First-principles data

crystal; case; theory; remark; E_t − E_v (+5/+4), a-In2O3 [eV]
oxygen vacancy with incorporated nitrogen near the interface between amorphous HfO2 and the amorphous In2O3 beneath it; d_int = 6.5 Å (in a-In2O3, from interface #1); r2SCAN; "one site in one model; one charge is only metastable; the glass itself may hold the carrier; the defect moves or rebonds away from this site; includes a wider rearrangement of the stack; an unsure charge correction; its depth differs with its charge; the same calculation in HSE06 missed its lab check"; 1.57